Relaxed structures from a DFT study of interstitial O near the interface of amorphous Al2O3 on amorphous InGaZn4O7

They can include metastable forms and reference structures, such as a clean host or a free molecule. Learned potentials proposed many of the starting structures, and made any amorphous part.

A periodic cell (Al52Ga11In11O156Zn44, charge -1, net moment 1 μB), relaxed in r2SCAN:
274
Lattice="11 0 0 0 11 0 0 0 25.5228" pbc="T T T"
Al 3.639 1.334 0.007
Zn 3.571 4.382 0.05
Zn 0.574 1.327 0.192
O 5.535 3.896 0.167
O 8.559 7.722 0.153
Al 10.678 4.566 0.353
Zn 2.223 6.958 0.404
Zn 10.509 7.88 0.448
Zn 5.087 8.609 0.385
Ga 6.654 0.476 0.499
O 7.007 9.704 0.578
In 7.551 5.772 0.677
O 3.209 8.829 0.792
Zn 8.639 2.284 1.413
O 3.001 5.582 1.441
O 6.014 7.177 1.425
O 4.023 1.839 1.655
O 10.445 1.541 1.812
O 6.903 1.344 2.099
O 7.787 3.946 2.081
O 10.868 4.457 2.139
O 0.901 7.569 2.075
In 7.775 8.415 2.11
In 5.72 3.167 2.285
Zn 4.474 6.483 2.393
O 8.685 6.55 2.529
Zn 1.383 5.659 2.622
Zn 2.39 8.865 2.662
Zn 10.765 10.858 2.729
O 9.596 9.312 2.923
Ga 3.112 0.951 3.014
O 1.727 10.685 2.97
Zn 0.376 2.754 3.176
O 4.918 4.848 3.323
Zn 10.561 7.659 3.542
In 9.029 4.799 3.637
O 3.852 7.889 3.63
O 7.022 9.572 3.641
O 2.23 2.452 3.694
Zn 6.389 0.58 3.815
O 4.462 10.946 3.765
O 5.511 2.437 4.4
Zn 5.307 8.962 4.409
O 1.977 5.504 4.47
Ga 8.732 10.01 4.57
O 10.365 0.154 4.712
O 10.265 3.349 4.715
In 3.428 3.858 4.734
Zn 5.846 5.778 4.78
O 1.051 8.461 4.765
O 10.009 6.317 5.019
Zn 2.663 7.294 5.123
Zn 1.165 10.424 5.103
O 7.775 0.456 5.298
O 7.646 4.995 5.262
Zn 4.445 0.642 5.62
O 6.472 7.398 5.558
Zn 9.53 1.599 5.83
O 8.996 8.679 5.826
In 0.443 4.813 5.903
Ga 8.245 6.85 5.923
O 4.81 4.686 6.04
O 2.588 0.319 6.065
In 6.522 3.262 6.148
O 5.207 9.837 6.149
O 2.137 3.55 6.467
In 10.878 8.135 6.531
O 3.471 7.854 6.806
Zn 1.609 1.704 6.946
Zn 6.781 10.865 6.892
O 5.515 1.48 7.051
O 8.219 2.406 7.117
Zn 5.497 8.242 7.223
O 0.831 6.499 7.282
Zn 2.948 9.722 7.326
O 0.939 9.639 7.414
O 10.768 1.434 7.472
O 8.79 6.861 7.756
O 0.101 4.18 7.936
Zn 4.793 5.153 7.901
O 6.372 4.082 8.206
Zn 2.502 6.94 8.211
Zn 9.696 2.896 8.37
O 6.813 9.567 8.356
Zn 4.286 1.231 8.546
Ga 1.943 3.88 8.475
O 5.701 6.806 8.49
Zn 0.131 10.904 8.612
O 2.613 2.11 8.726
Zn 7.042 2.359 8.788
Zn 10.327 5.784 8.801
O 3.197 5.206 8.899
Zn 7.39 5.625 8.917
O 3.946 10.322 8.902
In 8.414 8.495 9.194
O 8.901 4.478 9.421
O 9.598 10.147 9.656
O 5.747 1.399 9.919
O 2.413 7.785 9.89
O 8.643 2.031 10.043
Zn 5.725 10.216 10.022
O 1.19 0.084 10.247
O 10.471 7.115 10.2
O 1.512 3.885 10.291
O 7.537 7.057 10.428
Zn 5.482 7.268 10.36
In 2.86 9.707 10.669
Ga 8.61 0.36 10.785
In 2.123 1.909 10.914
Zn 3.288 5.046 11.041
Ga 8.495 3.665 11.121
Ga 1.095 7.297 11.051
O 4.78 8.87 11.224
O 7.258 10.25 11.225
O 6.669 3.905 11.307
Ga 5.497 2.46 11.391
Zn 10.869 10.097 11.404
O 3.859 3.241 11.694
Zn 9.011 6.907 11.722
O 3.448 0.427 11.773
Zn 0.433 4.408 11.759
O 4.85 6.117 11.847
O 9.612 4.96 11.918
O 1.186 8.865 12.029
O 1.698 5.905 12.166
O 9.72 0.368 12.25
O 0.686 2.557 12.369
Zn 6.405 5.313 12.696
O 9.378 8.585 12.652
O 8.426 2.618 12.88
Zn 4.684 7.812 12.931
Zn 7.74 9.562 12.987
O 5.692 1.542 13.085
Ga 10.121 1.94 13.213
Al 4.114 0.578 13.377
O 7.911 6.23 13.609
Zn 10.999 8.582 13.673
Zn 4.207 3.376 13.805
Zn 9.569 5.33 13.886
O 3.01 7.575 13.913
Al 1.998 6.12 14.043
Ga 7.062 2.422 14.105
O 6.272 8.319 14.071
Zn 1.55 2.588 14.216
O 3.24 1.709 14.308
O 6.111 4.063 14.273
O 2.638 4.447 14.258
O 0.203 6.698 14.303
O 4.194 10.031 14.301
O 10.431 3.776 14.431
O 0.051 1.291 14.608
O 7.208 10.594 14.585
O 1.202 9.66 14.819
Al 2.835 8.981 14.936
Al 7.483 7.313 14.964
Al 5.748 9.759 15.213
Al 0.311 10.965 15.625
O 7.758 1.868 15.753
O 8.936 7.808 15.874
Al 8.092 0.159 15.968
Al 5.843 4.747 16.016
O 4.31 5.688 15.992
O 9.668 10.382 15.994
O 4.572 3.258 16.148
Al 10.723 3.759 16.126
Al 2.969 4.391 16.131
O 1.847 6.04 16.055
Al 0.208 6.695 16.11
O 6.751 6.354 16.223
O 1.46 3.233 16.271
O 5.305 0.163 16.531
O 10.104 5.419 16.642
O 3.145 8.483 16.586
O 6.29 8.884 16.672
O 7.378 4.143 16.939
Al 9.662 8.922 16.986
O 0.89 0.486 17.124
Al 4.806 1.787 17.067
O 0.289 8.2 17.084
O 9.817 2.847 17.26
Al 3.434 6.463 17.377
Al 1.583 1.977 17.547
Al 7.927 2.522 17.509
Al 8.508 5.366 17.531
O 7.696 10.99 17.72
Al 6.361 7.436 17.766
Al 1.897 8.671 17.83
O 3.263 1.526 17.933
O 3.042 4.693 17.932
Al 6.034 10.229 17.95
O 6.137 2.323 18.186
O 4.96 6.552 18.423
O 7.727 6.587 18.564
O 2.377 7.197 18.615
O 9.442 9.414 18.684
O 1.059 2.92 18.942
O 2.211 10.024 18.875
O 8.741 1.883 19.1
Al 10.152 3.06 19.11
O 9.121 4.561 19.096
O 5.955 8.808 19.061
Al 8.902 0.121 19.229
O 5.066 0.119 19.32
Al 3.31 0.347 19.258
Al 2.481 4.164 19.487
Al 5.712 3.074 19.704
O 6.416 4.672 20.046
O 3.916 3.074 20.108
O 1.106 5.285 20.07
Al 8.142 5.619 20.147
Al 5.157 5.916 20.055
Al 9.986 8.495 20.07
O 0.71 8.401 20.166
O 10.663 0.242 20.27
Al 2.001 6.952 20.329
Al 1.17 10.136 20.437
O 9.309 6.985 20.458
O 3.543 5.556 20.631
Al 5.023 8.624 20.555
O 7.74 10.778 20.561
Al 6.09 0.319 20.844
O 2.436 0.422 20.809
O 10.493 3.022 20.952
O 3.297 8.315 20.978
O 5.894 2.044 21.137
O 5.84 7.134 21.172
Al 0.541 4.352 21.424
Al 10.729 1.419 21.671
O 9.517 9.174 21.654
O 5.288 9.962 21.656
Al 4.255 2.604 21.846
O 2.159 3.753 22.041
O 8.355 5.534 22.023
O 1.819 6.629 22.143
Al 9.021 7.28 22.188
Al 8.393 10.462 22.232
O 0.944 10.055 22.378
O 9.222 1.107 22.524
Al 3.269 5.317 22.502
Al 2.338 0.306 22.601
O 3.953 1.131 22.788
O 4.702 4.062 22.809
Al 2.966 8.048 22.753
O 1.052 1.607 22.942
O 6.83 0.298 22.999
O 10.768 4.806 22.967
O 7.62 7.934 22.986
Al 5.967 7.198 23.069
O 4.205 6.804 23.152
Al 8.94 4.569 23.342
O 10.428 7.477 23.278
O 7.54 3.361 23.387
Al 10.608 9.293 23.387
Al 5.07 10.532 23.384
Al 7.889 1.643 23.546
O 3.258 9.818 23.486
Al 0.814 6.342 23.666
Al 1.64 3.258 23.774
O 8.957 9.928 23.904
Al 6.032 4.207 23.991
O 2.271 5.076 24.089
O 5.748 8.839 24.096
O 6.54 5.866 24.192
O 1.94 7.842 24.239
Al 7.693 8.861 24.553
O 3.026 2.734 24.754
Al 2.124 9.546 25.018
O 5.061 0.383 25.069
O 0.398 3.154 25.107
O 9.066 4.703 25.128
O 0.297 9.517 25.102
O 8.024 1.459 25.268
O 0.33 6.13 25.427
O 2.187 0.312 25.463

A periodic cell (Al52Ga11In11O156Zn44, charge -2), relaxed in r2SCAN:
274
Lattice="11 0 0 0 11 0 0 0 25.5228" pbc="T T T"
Al 3.611 1.368 0.069
O 5.558 4.061 0.104
Zn 3.604 4.406 0.121
Zn 0.554 1.358 0.173
O 8.536 7.74 0.161
Al 10.605 4.599 0.333
Zn 5.004 8.625 0.331
Zn 2.172 6.976 0.42
Ga 6.566 0.471 0.538
Zn 10.461 7.918 0.49
In 7.299 5.603 0.627
O 6.946 9.7 0.599
O 3.138 8.86 0.791
O 5.811 7.164 1.302
Zn 8.635 2.161 1.376
O 2.87 5.574 1.463
O 4.007 1.845 1.712
O 10.425 1.486 1.781
O 7.755 3.763 1.886
O 10.765 4.448 2.112
O 0.819 7.62 2.131
In 7.669 8.282 2.081
O 6.844 1.246 2.189
Zn 4.406 6.418 2.389
O 8.143 6.313 2.456
In 5.836 3.121 2.697
Zn 1.244 5.685 2.653
Zn 2.381 8.883 2.654
Zn 10.71 10.835 2.748
O 9.496 9.309 2.887
O 1.672 10.67 3.032
Ga 3.089 0.974 3.07
Zn 0.291 2.75 3.153
O 4.744 4.804 3.363
In 8.867 4.674 3.525
O 3.698 7.775 3.648
Zn 6.287 0.229 3.712
Zn 10.605 7.826 3.718
O 6.908 9.302 3.7
O 4.366 10.748 3.676
O 2.085 2.398 3.761
Zn 5.098 8.874 4.38
O 4.9 2.273 4.53
O 7.116 3.985 4.501
O 1.781 5.439 4.515
O 9.895 6.249 4.633
Ga 8.666 9.954 4.556
O 10.157 3.265 4.682
O 10.282 0.14 4.755
In 3.253 3.852 4.773
Zn 5.887 5.536 4.842
O 1.009 8.444 5.011
Zn 1.12 10.417 5.097
O 7.588 0.332 5.236
Zn 2.564 7.169 5.182
Zn 4.366 0.561 5.56
O 6.694 7.001 5.722
O 9.174 8.598 5.659
Zn 9.479 1.619 5.845
In 0.046 4.866 5.867
Ga 8.516 6.84 6.045
O 2.528 0.307 6.095
O 4.625 4.643 6.119
In 6.357 2.977 6.16
O 5.072 9.627 6.159
O 1.743 3.629 6.638
O 8.928 5.149 6.769
Zn 1.558 1.681 6.939
O 3.419 7.647 6.861
In 10.906 8.229 6.883
Zn 6.664 10.694 6.87
O 5.431 1.278 7.08
O 8.175 2.231 7.162
Zn 5.548 7.974 7.161
Zn 3.075 9.604 7.306
O 0.684 6.288 7.389
O 10.762 1.572 7.576
O 1.063 9.666 7.664
O 9.187 7.45 7.925
Zn 4.751 5.075 7.991
O 6.213 3.817 8.145
Zn 7.481 5.326 8.247
Zn 2.418 6.804 8.253
O 6.761 9.582 8.419
Zn 9.666 2.974 8.456
Ga 1.97 3.877 8.486
O 5.894 6.606 8.517
Zn 4.232 1.212 8.585
Zn 0.163 0.015 8.706
Zn 7.038 2.175 8.784
O 2.595 2.177 8.912
Zn 10.215 5.873 8.865
O 3.916 10.326 8.922
O 3.178 5.107 9.137
O 0.403 4.101 9.377
O 8.804 4.55 9.397
In 8.352 8.668 9.379
O 9.635 10.269 9.749
O 2.476 7.706 9.903
O 5.694 1.378 9.966
O 8.608 2.103 10.09
Zn 5.73 10.237 10.059
O 1.24 0.044 10.342
O 10.562 7.071 10.389
Zn 5.677 7.214 10.361
O 7.577 7.35 10.723
In 2.905 9.64 10.652
Ga 8.656 0.463 10.88
In 2.216 1.762 11.021
Ga 8.433 3.747 11.085
Ga 1.197 7.276 11.114
Zn 3.519 5.132 11.189
O 4.829 8.821 11.188
Zn 0.418 4.469 11.312
O 7.272 10.387 11.303
Ga 5.465 2.477 11.4
O 6.622 3.916 11.385
Zn 10.867 10.039 11.457
O 3.776 3.219 11.613
O 3.557 0.336 11.818
Zn 9.108 6.958 11.787
O 9.634 4.932 11.895
O 4.982 6.148 11.935
O 1.78 5.766 12.095
O 1.284 8.851 12.069
O 0.773 2.744 12.177
O 9.85 0.475 12.254
O 9.478 8.693 12.705
Zn 6.525 5.351 12.765
O 8.479 2.661 12.894
Zn 4.766 7.867 12.916
Zn 7.762 9.55 12.976
O 5.683 1.625 13.143
Ga 10.227 2.063 13.156
Al 4.165 0.554 13.423
O 8.036 6.237 13.664
Zn 0.089 8.614 13.706
Zn 9.696 5.301 13.821
O 3.065 7.543 13.89
Zn 4.324 3.306 13.974
Al 2.051 6.085 14.015
Ga 7.137 2.455 14.108
Zn 1.615 2.715 14.144
O 6.361 8.33 14.094
O 3.235 1.686 14.297
O 6.191 4.096 14.326
O 2.742 4.443 14.263
O 0.269 6.689 14.252
O 4.262 10.002 14.332
O 0.251 1.292 14.439
O 10.539 3.745 14.421
O 7.248 10.632 14.59
Al 2.905 8.937 14.941
O 1.293 9.659 14.856
Al 7.584 7.334 14.984
Al 5.823 9.768 15.232
Al 0.399 0.026 15.559
O 7.809 1.904 15.762
O 9.039 7.841 15.879
O 9.743 10.443 15.949
Al 8.153 0.197 15.956
Al 5.904 4.787 16.04
O 4.364 5.707 16.014
O 1.87 6.042 16.025
O 4.596 3.263 16.143
Al 10.774 3.785 16.133
Al 0.229 6.724 16.073
Al 3.001 4.427 16.151
O 6.83 6.386 16.243
O 1.506 3.272 16.276
O 5.337 0.179 16.541
O 10.128 5.439 16.604
O 3.208 8.44 16.598
O 6.369 8.916 16.692
O 7.406 4.167 16.966
Al 9.748 8.991 16.968
O 0.906 0.544 17.085
Al 4.834 1.798 17.082
O 0.349 8.221 17.066
O 9.856 2.87 17.254
Al 3.48 6.507 17.383
Al 1.615 2.012 17.543
Al 7.956 2.544 17.519
Al 8.533 5.409 17.518
O 7.746 0.035 17.709
Al 6.4 7.477 17.79
Al 1.938 8.684 17.829
O 3.287 1.546 17.931
O 3.075 4.733 17.939
Al 6.082 10.272 17.967
O 6.158 2.35 18.188
O 4.995 6.588 18.428
O 7.759 6.621 18.57
O 2.399 7.212 18.62
O 9.485 9.459 18.665
O 1.084 2.953 18.936
O 2.231 10.057 18.851
O 8.763 1.925 19.103
Al 10.181 3.094 19.109
O 9.158 4.601 19.079
O 5.965 8.846 19.064
Al 8.932 0.162 19.239
O 5.092 0.159 19.325
Al 3.333 0.373 19.262
Al 2.489 4.206 19.49
Al 5.717 3.106 19.701
O 6.424 4.702 20.032
O 3.913 3.105 20.085
O 1.104 5.311 20.067
Al 8.17 5.649 20.135
Al 5.161 5.941 20.061
O 0.721 8.438 20.146
Al 9.997 8.534 20.063
O 10.668 0.282 20.26
Al 2.002 6.978 20.331
Al 1.174 10.17 20.429
O 9.328 7.024 20.45
Al 5.006 8.659 20.544
O 7.744 10.807 20.546
O 3.538 5.588 20.623
O 2.436 0.447 20.799
Al 6.1 0.356 20.886
O 10.505 3.047 20.947
O 3.281 8.346 20.971
O 5.881 2.085 21.133
O 5.828 7.176 21.156
Al 0.541 4.383 21.432
O 9.521 9.216 21.64
O 5.254 9.993 21.642
Al 10.72 1.448 21.685
Al 4.223 2.635 21.824
O 2.158 3.776 22.041
O 8.354 5.569 21.986
O 1.805 6.657 22.138
Al 9.01 7.318 22.179
Al 8.377 10.475 22.23
O 0.924 10.096 22.368
O 9.206 1.131 22.525
Al 3.253 5.352 22.509
Al 2.324 0.34 22.602
O 3.939 1.164 22.766
O 4.674 4.098 22.757
Al 2.945 8.079 22.753
O 6.797 0.333 22.936
O 1.048 1.64 22.947
O 10.749 4.849 22.954
Al 5.956 7.258 23.039
O 7.61 8.007 22.956
O 4.192 6.846 23.138
O 7.52 3.379 23.348
Al 8.906 4.612 23.327
O 10.415 7.513 23.263
Al 10.589 9.324 23.39
Al 5.036 10.563 23.377
Al 7.852 1.662 23.536
O 3.228 9.851 23.48
Al 0.791 6.372 23.672
Al 1.65 3.304 23.801
Al 6.007 4.253 23.91
O 8.934 9.961 23.902
O 2.255 5.108 24.087
O 6.564 5.899 24.058
O 5.724 8.887 24.068
O 1.918 7.868 24.237
Al 7.683 8.882 24.576
O 3.034 2.772 24.785
Al 2.084 9.578 25.018
O 5.01 0.412 25.061
O 0.371 3.19 25.097
O 9.017 4.755 25.086
O 0.268 9.546 25.096
O 7.921 1.421 25.252
O 0.294 6.166 25.433
O 2.162 0.344 25.461

A periodic cell (Al52Ga11In11O156Zn44, charge -2), relaxed in r2SCAN:
274
Lattice="11 0 0 0 11 0 0 0 25.5228" pbc="T T T"
Al 3.621 1.331 0.02
Zn 3.513 4.395 0.125
Zn 0.532 1.28 0.183
O 5.531 3.946 0.184
O 8.547 7.691 0.154
Al 10.644 4.521 0.293
Zn 5.012 8.579 0.336
Ga 6.621 0.416 0.512
Zn 2.122 6.96 0.512
Zn 10.468 7.898 0.508
O 6.976 9.653 0.577
In 7.41 5.667 0.656
O 3.169 8.861 0.814
O 5.857 7.144 1.32
Zn 8.66 2.14 1.44
O 2.881 5.544 1.517
O 3.991 1.832 1.672
O 10.45 1.42 1.809
O 7.778 3.747 2.038
O 10.845 4.303 2.032
O 6.863 1.224 2.139
O 0.855 7.64 2.068
In 7.675 8.297 2.105
In 5.737 3.102 2.326
Zn 4.399 6.438 2.399
O 8.256 6.349 2.475
Zn 2.364 8.868 2.69
Zn 1.126 5.687 2.782
O 9.49 9.292 2.87
Zn 10.716 10.81 2.857
Ga 3.079 0.933 3.04
O 1.694 10.676 3.039
Zn 0.387 2.705 3.138
O 4.995 4.844 3.331
In 9.011 4.681 3.526
O 3.791 7.851 3.648
Zn 10.605 7.83 3.712
O 6.914 9.35 3.715
O 4.445 10.914 3.743
Zn 6.408 0.413 3.825
O 2.235 2.428 3.777
O 10.534 5.963 4.196
Zn 5.093 9.041 4.418
O 5.405 2.391 4.45
O 2.124 5.452 4.499
Ga 8.654 9.752 4.619
O 10.237 3.136 4.655
In 3.488 3.87 4.678
Zn 5.92 5.807 4.805
O 10.297 10.946 4.85
O 1.093 8.435 4.945
O 7.617 4.85 5.121
Zn 2.666 7.225 5.204
O 7.726 0.229 5.332
Zn 1.145 10.378 5.282
O 9.243 8.124 5.381
Zn 4.437 0.741 5.584
Zn 9.511 1.55 5.801
In 0.367 4.863 5.777
O 6.639 7.159 5.958
O 2.593 0.422 6.115
O 4.768 4.693 6.077
In 6.498 3.274 6.163
Ga 8.37 6.503 6.246
O 5.067 9.826 6.189
O 1.924 3.664 6.654
In 10.879 8.152 6.791
Zn 1.536 1.763 6.905
O 9.592 5.112 6.897
O 3.487 7.798 6.871
Zn 6.655 10.849 6.929
O 5.461 1.498 7.102
O 8.153 2.311 7.075
O 0.892 6.403 7.348
Zn 5.548 8.166 7.265
Zn 3.092 9.724 7.281
O 0.942 9.77 7.445
O 10.741 1.699 7.529
Zn 4.758 5.162 7.938
O 9.086 7.461 7.882
Zn 9.564 3.306 8.097
O 6.299 4.027 8.24
Zn 2.537 6.906 8.27
O 6.727 9.637 8.431
Ga 2.007 3.944 8.505
Zn 0.116 0.096 8.618
Zn 4.23 1.289 8.571
O 5.639 6.764 8.669
Zn 7.025 2.301 8.761
Zn 10.27 5.888 8.759
O 3.897 10.398 8.945
O 2.607 2.244 8.963
O 3.226 5.159 9.152
Zn 7.186 5.589 9.155
O 0.44 4.218 9.365
O 8.786 4.6 9.425
In 8.314 8.688 9.387
O 9.63 10.279 9.679
O 2.513 7.762 9.947
O 5.696 1.424 9.973
O 8.539 2.103 10.069
Zn 5.695 10.324 10.071
O 1.203 0.083 10.274
O 10.54 7.109 10.319
Zn 5.499 7.396 10.461
O 7.529 7.144 10.559
In 2.865 9.708 10.673
Ga 8.634 0.463 10.811
In 2.179 1.806 11.007
Ga 8.474 3.707 11.085
Ga 1.167 7.305 11.081
Zn 3.511 5.182 11.182
O 7.335 10.246 11.206
O 6.641 3.982 11.348
Zn 0.41 4.499 11.289
O 4.793 8.968 11.316
Ga 5.471 2.537 11.395
Zn 10.847 10.074 11.392
O 3.788 3.275 11.666
Zn 9.086 6.937 11.728
O 3.482 0.393 11.842
O 9.632 4.947 11.901
O 4.951 6.201 11.991
O 1.229 8.883 12.045
O 1.756 5.807 12.086
O 9.792 0.468 12.227
O 0.738 2.764 12.168
O 9.429 8.658 12.66
Zn 6.514 5.376 12.764
O 8.461 2.675 12.894
Zn 4.725 7.899 13.002
Zn 7.769 9.59 12.991
O 5.686 1.621 13.112
Ga 10.205 2.054 13.139
Al 4.146 0.582 13.428
O 8.02 6.249 13.66
Zn 0.046 8.614 13.671
Zn 9.678 5.303 13.825
Zn 4.288 3.353 13.911
O 3.012 7.568 13.905
Al 2.015 6.1 14.011
Ga 7.113 2.46 14.109
Zn 1.594 2.717 14.146
O 6.344 8.342 14.109
O 3.239 1.722 14.316
O 6.165 4.1 14.31
O 2.706 4.46 14.261
O 0.241 6.698 14.256
O 4.231 10.021 14.34
O 0.242 1.275 14.402
O 10.52 3.74 14.424
O 7.227 10.639 14.586
O 1.245 9.654 14.844
Al 7.565 7.336 14.986
Al 2.864 8.959 14.956
Al 5.797 9.777 15.241
Al 0.373 0.029 15.547
O 7.791 1.902 15.761
O 9.017 7.853 15.876
O 9.721 10.448 15.948
Al 8.129 0.196 15.961
Al 5.88 4.781 16.037
O 4.344 5.714 16.012
O 1.846 6.04 16.035
O 4.592 3.275 16.148
Al 10.761 3.791 16.133
Al 2.985 4.428 16.148
Al 0.211 6.726 16.076
O 6.816 6.382 16.246
O 1.493 3.27 16.273
O 5.334 0.181 16.54
O 10.106 5.442 16.605
O 3.182 8.452 16.604
O 6.336 8.909 16.697
O 7.39 4.163 16.958
Al 9.732 8.994 16.967
O 0.897 0.548 17.066
Al 4.827 1.802 17.075
O 0.33 8.217 17.071
O 9.846 2.869 17.248
Al 3.468 6.494 17.394
Al 1.611 2.008 17.537
Al 7.95 2.547 17.518
Al 8.514 5.403 17.518
O 7.734 0.011 17.71
Al 6.387 7.468 17.795
Al 1.918 8.669 17.84
O 3.282 1.536 17.927
O 3.064 4.719 17.944
Al 6.068 10.26 17.972
O 6.156 2.338 18.187
O 4.986 6.573 18.435
O 7.747 6.61 18.579
O 2.395 7.202 18.629
O 9.475 9.439 18.669
O 2.211 10.051 18.847
O 1.078 2.938 18.935
O 8.763 1.905 19.093
Al 10.176 3.081 19.105
O 9.139 4.579 19.073
O 5.96 8.831 19.074
Al 8.928 0.144 19.237
O 5.085 0.146 19.324
Al 3.325 0.359 19.258
Al 2.489 4.188 19.503
Al 5.714 3.08 19.706
O 6.419 4.677 20.032
O 3.915 3.074 20.099
O 1.099 5.299 20.069
Al 8.157 5.622 20.142
Al 5.157 5.917 20.065
O 0.715 8.415 20.14
Al 9.988 8.499 20.06
O 10.666 0.262 20.26
Al 1.998 6.96 20.341
Al 1.169 10.146 20.431
O 9.336 6.98 20.456
O 7.746 10.794 20.546
O 3.539 5.553 20.629
Al 5.01 8.626 20.559
O 2.446 0.413 20.801
Al 6.1 0.33 20.88
O 10.497 3.034 20.943
O 3.286 8.313 20.985
O 5.891 2.058 21.136
O 5.833 7.142 21.167
Al 0.527 4.376 21.434
O 9.505 9.18 21.633
O 5.268 9.967 21.645
Al 10.726 1.433 21.673
Al 4.244 2.597 21.837
O 2.145 3.757 22.028
O 8.338 5.531 21.995
O 1.808 6.63 22.15
Al 9.023 7.276 22.185
Al 8.389 10.461 22.226
O 0.932 10.05 22.358
O 9.218 1.11 22.526
Al 3.251 5.31 22.517
Al 2.334 0.29 22.599
O 3.947 1.124 22.776
O 4.676 4.052 22.796
Al 2.952 8.036 22.774
O 1.066 1.598 22.911
O 6.814 0.303 22.953
O 10.731 4.829 22.955
O 7.618 7.922 22.984
O 4.196 6.793 23.143
Al 5.959 7.195 23.061
Al 8.896 4.572 23.334
O 10.431 7.488 23.26
O 7.503 3.342 23.372
Al 10.6 9.294 23.389
Al 5.052 10.52 23.381
O 3.238 9.807 23.482
Al 7.872 1.632 23.553
Al 0.801 6.345 23.693
Al 1.649 3.238 23.771
O 8.937 9.922 23.892
Al 5.994 4.189 23.982
O 2.242 5.058 24.087
O 6.532 5.839 24.132
O 5.728 8.84 24.064
O 1.942 7.817 24.275
Al 7.697 8.832 24.568
O 3.043 2.746 24.761
O 0.358 3.1 25.036
Al 2.101 9.536 25.032
O 5.041 0.382 25.058
O 9.019 4.686 25.101
O 0.281 9.525 25.082
O 7.972 1.413 25.27
O 2.174 0.314 25.434
O 0.281 6.119 25.43
